Calculations on La5YO9 (P3m1) with DFT (r2SCAN) (remark: doubtful) yield a hole effective mass (harmonic mean over directions) of 2.524 m₀.
With hybrid DFT (HSE06), we obtain for NbGaCl6 (R-3) a theoretical E_g of 1.9 eV.
Calculations on CaIrNiSi2 (I-4m2) with PET-OMat-S (machine-learned potential) yield a ΔE_f of -0.8 eV atom⁻¹.
Calculations on TiCoSi (P-62m) with SCAN+rVV10 yield an atomic volume of 13 Å³ per atom.
With sX-LDA, we obtain for PbSeS (Pmn21) an atomic volume of 29 Å³ per atom.
Calculations on In4PAs2Sb (P-42m) with DFT-PBEsol (remark: without LO-TO splitting) yield a top zone-centre optical mode of 285 1/cm.
Calculations on Al2Se5 (I4/m) with DFT-PBEsol yield an elastic tensor component C33 of 100.3 GPa, an elastic tensor component C44 of 20.00 GPa, a Hill-averaged Poisson ratio of 0.159, a polycrystalline longitudinal sound velocity of 3.624 km/s, a polycrystalline transverse sound velocity of 2.307 km/s and a Debye temperature from elastic constants of 263.0 K.
With hybrid DFT (HSE06), we obtain for MgCd3Te4 (Pmm2) a theoretical E_g^dir of 1.921 eV.